Calculated properties

## bare Ge(100), with buckled dimers (p(2×2)), surface Ge atom (bonded to 3 Ge, and to S of the adsorbate; 0.5 Å below the adsorbate-free surface's top heavy atom) beside the adsorbed product of the step H2S → SH* + H* (H2S dissociates at a bond to H), coverage 0.78 per nm²
r2SCAN+rVV10 results
remark: the product may have lower forms
lower end of the Ge–Ge bond-length range: 2.46 Å
maximum bond distance r_max(Ge–Ge): 2.51 Å
interatomic distance of the Ge-S bond (substrate to adsorbate): 2.25 Å